CsSrSbBr6 (space group P312), (11-20) facet, film thickness 3.8 Å / PBEsol (remark: doubtful: the cells may differ in a second way, such as a distortion that only some of them made, so their differences needn't come from the stated change) / calculated smallest direct gap: 2.321 eV
AgMnO4 (space group P21/c), (010) surface, 4.2 Å film / PBEsol / ionization potential: 6.66 eV
ScNbO4 (space group Pnc2), Ge at the Nb position, 1 in every 8 substituted / r²SCAN / substitution energy: 6.71 eV
NaMnBi (space group P4/nmm), neutral Bi monovacancy, 24-atom host supercell / HSE06 (remark: doubtful: the moment doesn't fit the electron count, so bands are partly filled on this k-mesh) / calculated gap between filled and empty levels: 0.000 eV / net spin moment of the cell: 0.500 μB / largest spin moment on one atom: 4.339 μB
HfNi9Si2 (space group P4/mmm), neutral Si monovacancy, 48-atom host supercell, chemical potentials taken from the elemental phases / r2SCAN+SOC (remark: doubtful: it includes the strain energy of another functional's geometry) / formation energy: 3.45 eV
černýite (Cu2CdSnS4) / HSE06 / lattice constant a: 5.618 Å / lattice constant c: 10.91 Å [measured: a = 5.586, c = 10.83 Å (298 K)]
U2SbN2 (space group I4/mmm) / HISS / calculated band gap: 0.00 eV
Pd2Cu (space group I4/mmm), (001) surface, 11.0 Å film / r²SCAN / surface energy: 1.68 J/m2
ZrIr5P (space group P4/mmm), Nb at the Zr position, 1 in every 4 substituted / r2SCAN+SOC / density of states within about 0.4 eV of the Fermi level: 0.513 states/eV per atom
InAlAsSb (space group Pmmn), (100) surface, 12.5 Å film / PBEsol (remark: doubtful) / work function: 4.16 eV
Sc3In3Ga2N8 (space group P2/m), neutral Sc monovacancy (site 2 of 2), 32-atom host supercell, chemical potentials taken from the elemental phases / r2SCAN+D3(BJ)-ATM / formation energy: 8.50 eV
perovskite RbCuF3 (space group I4/mcm) / PBEsol / formation energy: -2.07 eV/atom
LaZnSi (space group Cmcm) / LDA / density of states within about 0.4 eV of the Fermi level: 0.588 states/eV per atom
BaPdO3 (space group C2/m), (010) facet, film thickness 5.6 Å / r²SCAN / ionization potential: 4.79 eV
IrCoGe2 (space group P4/mmm), (110) facet, film thickness 8.2 Å / vdW-DF2 / magnetic moment: 0.00 μB/atom
Cd2Zn2Se3Te (space group R3m), (11-20) facet, film thickness 4.2 Å / HISS+SOC / calculated smallest direct gap: 3.170 eV